First-principles data

Formula & Symmetry & Theory & Result \\
\hline
Al$_3$Mg$_9$Ba & C2/m & r²SCAN & average atomic basin volume of barium from Bader analysis 29.6 Å3; average atomic basin volume of magnesium from Bader analysis 12.5 Å3; average atomic basin volume of aluminum from Bader analysis 50.0 Å3 \\
V$_2$TiNa$_2$S$_6$ & C2/m & r²SCAN & average atomic basin volume of sodium from Bader analysis 9.2 Å3; average atomic basin volume of titanium from Bader analysis 8.9 Å3; average atomic basin volume of vanadium from Bader analysis 9.5 Å3; average atomic basin volume of sulfur from Bader analysis 27.5 Å3 \\